Computed values

## Ru2Al3 in I4/mmm, In substituting for Ru, 1 in 10
SevenNet-0 (machine-learned potential) results
energy of substitution: 1.66 eV